DFT results

r²SCAN run on sulphohalite (Na6(SO4)2ClF) finished: NN S–O separation = 1.48 Å, NN Na–F separation = 2.23 Å, NN Na–Cl separation = 2.79 Å
r²SCAN+SOC run on Ba2Sr(PO4)2 (space group R-3m), holes finished: S at carrier concentration 1e+18 cm⁻³ and T = 600 K = 776 μV K⁻¹, S at carrier concentration 1e+19 cm⁻³ and T = 600 K = 578 μV K⁻¹, S at carrier concentration 1e+20 cm⁻³ and T = 600 K = 381 μV K⁻¹, S at carrier concentration 1e+21 cm⁻³ and T = 600 K = 190 μV K⁻¹